First-principles data

Calculations on the neutral Sn vacancy (V_Sn) in rhombohedral ordered Sn0.5Ge0.5S0.5Se0.5 (space group R3m, No. 160) (28-atom supercell, referenced to the pure elements) with LDA (remark: doubtful: it relaxed to a cell whose proportions differ from the given one's by over 8%) yield a formation enthalpy of 0.9 eV.